strontium nitride bromide (R-3m)
functional: PBE+D4
computed energy band gap: 1.9 eV